Simulation summary

tetragonal In2SbS [P4/mmm]
functional: PET-OMAD-S (machine-learned potential)
enthalpy of formation: -0.2 eV per atom

Na3ZnF6 [R3]
functional: DFT (PBEsol)
enthalpy of formation: -2.3 eV per atom

orthorhombic Rh5Pb3 [Cmmm]
functional: DFT-LDA
DOS within ~0.2 eV of E_F: 0.635 states/eV per atom

monoclinic Cs2ScBiTe4 [P2/m]
functional: SCAN
volume: 39 A^3/atom